DFT results

- WMn2Si (space group Fm-3m), Nb substituting for W, 1 in 8: PBEsol energy of substitution -0.40 eV
- Hf5Co2Pt (space group Fmmm), Ag substituting for Pt, 1 in 4: HSE06 energy of substitution 2.33 eV
- delafossite silver indium oxide (space group R-3m), Ir_In defect, substituted fraction x = 1/7: PET-OMat-S+D3(BJ) (machine-learned potential) energy of substitution 2.92 eV
- Ti3C2Si MAX phase, Al_Ti defect (6-fold site), substituted fraction x = 1/24: r2SCAN energy of substitution 2.92 eV
- trigonal Rh3Ge2 (space group P-3m1), Si_Ge defect, substituted fraction x = 1/12: N12 (remark: doubtful: it includes the strain energy of another functional's geometry) energy of substitution -0.75 eV
- monoclinic zirconium triselenide (space group P2_1/m), Si_Se defect (site 2 of 3), substituted fraction x = 1/24: rVV10 energy of substitution 1.31 eV
- AlB2-type ZrB2 (space group P6/mmm), Mg substituting for Zr, 1 in 8: MS0 (remark: doubtful: it includes the strain energy of another functional's geometry) energy of substitution 2.95 eV
- rhombohedral Sr2RhGa (space group R3m), Sn_Ga defect, substituted fraction x = 1/7: HSE06 energy of substitution 0.17 eV
- orthorhombic TiCoGe (space group Pnma), Si_Ge defect, substituted fraction x = 1/8: BEEF-vdW energy of substitution -0.64 eV
- orthorhombic In2Ga5As2Sb5 (space group Imm2), P_As defect, substituted fraction x = 1/4: MACE-MPA-0 (machine-learned potential) energy of substitution -0.01 eV
- rhombohedral Ag5Al3 (space group R3m), Cd_Ag defect (site 4 of 5), substituted fraction x = 1/20: r2SCAN (remark: doubtful) energy of substitution 0.00 eV
- trigonal diplatinum silicide (space group P31m), Pb_Si defect (site 1 of 2), substituted fraction x = 1/9: PET-OMat-S (machine-learned potential) energy of substitution 3.20 eV
- orthorhombic BaZn5 (space group Cmcm), Ca_Ba defect, substituted fraction x = 1/4: PBEsol energy of substitution 0.17 eV
- monoclinic Mg2Pb5S5Se2 (space group Cm), P_S defect (site 5 of 5), substituted fraction x = 1/15: PBEsol energy of substitution 2.06 eV
- orthorhombic InAl2BP4 (space group Amm2), Be_B defect, substituted fraction x = 1/4: HSE06 (remark: doubtful: it includes the strain energy of another functional's geometry) energy of substitution -1.00 eV
- orthorhombic IrWO5 (space group Amm2), F_O defect (next to 2 Ir and 1 W), substituted fraction x = 1/20: r2SCAN energy of substitution -0.04 eV